| Compound | Space group | System | Theory | Thermopower at n = 10¹⁹ cm⁻³ and T = 600 K within the constant scattering time approximation [uV/K] | Electron conductivity effective mass at 600 K and a carrier concentration of 10¹⁹ cm⁻³ [m_e] | N$_{v}$*K* (n-type, 10¹⁹ cm⁻³, 600 K) | Peak thermoelectric power factor (PF) for electrons at 600 K with a constant relaxation time of 10 fs [μW/(cm K²)] | n-type PF_max (best axis, 600 K, τ = 10 fs) [μW/(cm K²)] | Peak σS² along the most favorable axis relative to σS² along the least favorable axis at equal n-type doping (600 K) |
|---|---|---|---|---|---|---|---|---|---|
| CuAlTe$_{2}$ | I$\bar{4}$2d | temperature: 600, bands: hse06, doping: 19 | Boltzmann transport at a constant relaxation time (r2SCAN's bands fitted to HSE06's, with spin-orbit coupling) | -382 | 0.33 | 5.2 | 73.3 | 79.4 | 1.3 |
| Ca$_{2}$AsI | R$\bar{3}$m | temperature: 600, bands: hse06, doping: 19 | Boltzmann transport at a constant relaxation time (r2SCAN's bands fitted to HSE06's, with spin-orbit coupling) | -393 | 0.45 | 3.6 | 28.1 | 29.0 | 1.1 |
| AgInTeSe | I212121 | temperature: 600, bands: hse06, doping: 19 | Boltzmann transport at a constant relaxation time (r2SCAN's bands fitted to HSE06's, with spin-orbit coupling) | -121 | 0.13 | 0.7 | 3.1 | 3.2 | 1.1 |
| Sr$_{4}$Cu$_{2}$O$_{7}$ | P2$_{1}$/c | temperature: 600, bands: hse06, doping: 19 | Boltzmann transport at a constant relaxation time (r2SCAN's bands fitted to HSE06's, with spin-orbit coupling) | -542 | 6.13 | 0.4 | 8.7 | 13.3 | 2.7 |